DFT-PBEsol predicts that the (101) surface of tetragonal LaMn2Ge2 (lanthanum manganese germanide) in #139 (11.4 Å thick) has a vacuum work function of 4.36 eV.